First-principles data

crystal, symmetry, case, functional, result, experimental value
lonsdaleite elemental silicon, -, biaxially strained by +4.5% in the (0001) plane, rSCAN, directionally averaged hole effective mass (harmonic mean) 0.233 m_e; energy relative to the unstrained structure 56.09 meV/atom; avg. in-plane stress (+ = tension) 9.167 GPa, unstrained Si (Fd-3m): hole mass = 0.49 m_e (300 K)
wurtzite MgO, P63mc, +1.8% shear strain between [1-100] and [0001], PBE, directionally averaged hole effective mass (harmonic mean) 1.019 m_e; energy relative to the unstrained structure 0.720 meV/atom; stress in shear 1.055 GPa, -
O₆PbSnTi₂, P4/mmm, -, PBE, directionally averaged hole effective mass (harmonic mean) 0.397 m_e, -
GeSb2S4, R3m, -, LAK, directionally averaged hole effective mass (harmonic mean) 0.613 m_e, -